First-principles data

1. Nb₂Cu₂B (P4/m): r²SCAN density 8.26 g/cm³, energy above competing phases 106 meV/atom, cohesive energy 5.62 eV/atom, states at Fermi level 0.36 per eV per atom
2. Co2RhSi (Pnma): r²SCAN largest atomic moment 1.97 μB, magnetisation 0.83 T, size of the spin polarisation at Fermi level 34 %, lead of parallel spins over the best other order 17 meV per magnetic atom
3. Ni₃Ga₂Ge (C2/m): r²SCAN volume 13.0 Å³ per atom
4. FeS (P-62m): r2SCAN+rVV10 density 4.91 g/cm³, energy above competing phases 58 meV/atom, cohesive energy 4.47 eV/atom [lab value: FeS (NiAs type, P63/mmc): cohesive energy = 4.14 eV per atom; FeS (hexagonal): density = 4.84 g/cm³]
5. KBaCu2Ti2S6 (Amm2): r²SCAN formation energy -1.43 eV per atom
6. TiCrRuSi (F-43m): r²SCAN formation energy -0.57 eV per atom
7. In₂Al (P-3): r²SCAN density 6.13 g/cm³, cohesive energy 2.78 eV/atom, states at Fermi level 0.40 per eV per atom
8. MnPd2Zn3 (Pmmm): r²SCAN largest atomic moment 3.78 μB, magnetisation 0.52 T, size of the spin polarisation at Fermi level 28 %